{"formula": "Y2HfN2S2", "sg": "I4/mmm", "xc": "MACE-MPA-0 (machine-learned potential)", "lowest zone-centre optic mode frequency (negative when imaginary) [1/cm]": -136.2}
{"formula": "Ni1 Pd2 Sc1", "sg": "P4/mmm, No. 123", "case": "ISPIN = 1", "xc": "LDA", "remark": "doubtful: it includes the strain energy of another functional's geometry", "total energy relative to the FM-initialised calculation [meV per Ni atom]": -0.44}
{"formula": "Al1 Mg2 Pt1", "sg": "P6_3/mmc, No. 194", "xc": "PBEsol", "average DOS within approximately ±0.2 eV of the Fermi level [states/eV per atom]": 0.281}
{"formula": "Al1 Ga4 In1 N6", "sg": "Cmmm, No. 65", "xc": "PBEsol", "remark": "without LO-TO splitting", "highest Γ-point phonon frequency [1/cm]": 674}
{"formula": "Cd1 Rb2 Sn1 Te4", "sg": "I-42m, No. 121", "xc": "HSE06", "volume [Å^3/atom]": 37.8}
{"formula": "Mg5S4Te", "sg": "I-4", "xc": "WC", "remark": "doubtful: it includes the strain energy of another functional's geometry", "ΔHf [eV/atom]": -1.29}
{"formula": "C14H12N2S4", "sg": "P-1, No. 2", "xc": "r2SCAN+D3(BJ)", "remark": "doubtful", "CBM effective mass [m₀]": 2.04}
{"formula": "Au2 P1 Se1", "sg": "R-3m, No. 166", "xc": "HISS", "volume [Å^3/atom]": 18.4}
{"formula": "Ba2ZnS3", "sg": "Pnma", "case": "+1.6% biaxial strain in the (001) plane", "xc": "PET-OMat-S+D3(BJ) (machine-learned potential)", "strain energy Es [meV per atom]": 3.286, "⟨σ∥⟩ (tension positive) [GPa]": 1.206}
{"formula": "Al1 Ge1 Li1 O6 Si1", "sg": "P2, No. 3", "case": "ε_biax = +1% in the (010) plane", "xc": "HSE06", "a-axis lattice constant [angstrom]": 5.360, "unit-cell parameter b [angstrom]": 5.532, "length of lattice vector c [angstrom]": 5.398, "crystal density [g cm⁻³]": 2.753, "mean nearest-neighbour distance [angstrom]": 1.699, "shortest Li–neighbor distance in the first coordination shell [angstrom]": 1.978}
{"formula": "In3 Ru1", "sg": "P4_2/mnm, No. 136", "xc": "N12", "remark": "doubtful: the gap is so narrow that the bands may be inverted", "hole effective mass mh* harmonically averaged over directions [m₀]": 0.284}
{"formula": "Ag3 Ni5", "sg": "Fmmm, No. 69", "case": "-1.2% uniaxial strain parallel to [100]", "xc": "EAM (force field)", "volume [Å^3/atom]": 13.7}
{"formula": "C4H4TlI3N2", "sg": "P-1, No. 2", "case": "+1.5% uniaxial strain parallel to [010]", "xc": "r2SCAN+D3(BJ)", "volume [Å^3/atom]": 20.9}
{"formula": "Ba4 Co1 Ga8 Ni3", "sg": "Cm, No. 8", "xc": "LDA", "average DOS within approximately ±0.4 eV of the Fermi level [states/eV per atom]": 0.645}
{"formula": "Mn2 Si1 V1", "sg": "P4/mmm, No. 123", "xc": "r2SCAN", "remark": "doubtful", "ΔHf [eV/atom]": -0.32}
{"formula": "Y3Ni3Sn", "sg": "Cmcm", "xc": "PBEsol+DMFT", "largest paramagnetic-state d-shell local moment at long times [μ_B]": 0.055, "instantaneous d-shell moment (maximum over sites) [μ_B]": 1.013, "quasiparticle mass enhancement": 1.155}